DFT results

With hybrid DFT (HSE06), we obtain for Si dangling bond with two Si and one O back bonds near the Si(001)/HfSiO₄ interface (0.6 Å into the Si from interface 2, the lower (001) face of Si against HfSiO4, total charge 0, reaction: Si• + HF → Si-F + H) (remark: one path at one site in one model; an end point may not be fully relaxed; not checked against measurements) a reaction energy from separated reactants to separated products of -0.01 eV.

With RPBE + transition-state theory with a kT/h prefactor, we obtain for vacant O site near the boundary between non-crystalline Hf₀.₅Zr₀.₅O₂ and non-crystalline SiO₂ (1.9 Å into the amorphous SiO2 from interface 1, total charge 0, reaction: Si-Si + H2 → Si-H + H-Si) (remark: one path at one site in one model; may include a change elsewhere in the stack; not checked against measurements) a log10 of the zero-point-corrected forward rate per second (at 125 °C) of -20.2, a log10 of the zero-point-corrected forward rate per second (at 400 °C) of -6.4, a log10 of the zero-point-corrected reverse rate per second (at 125 °C) of -8.2 and a log10 of the zero-point-corrected reverse rate per second (at 400 °C) of 0.7.

With HSE06//r²SCAN+rVV10, we obtain for SrO-terminated tetragonal SrTiO₃(001), initially clean, with 7.4 HF nm⁻² adsorbed (1.21 nm² supercell) (remark: a rebuilt layer, which a real surface needn't reach) a shift of the vacuum level from the unmodified surface (against the potential deep in the slab) of 2.65 eV.

With HSE06 ΔSCF on r²SCAN+rVV10 geometries, we obtain for a Hf atom (bonded to 4 N, and to O and F of the surface) of intact adsorbed Hf(NMe2)4 on fluorinated monoclinic HfO2(001), with 7.6 bridging F per nm² (coverage 0.95 per nm²) (remark: its lab check passed, but had no case like this; one of several forms of this termination; the surface is metastable, as it has a lower form; less sure for a transition metal in a compound) a core-level Hf 4f7/2 binding-energy shift (relative to the substrate's own line) of -0.98 eV.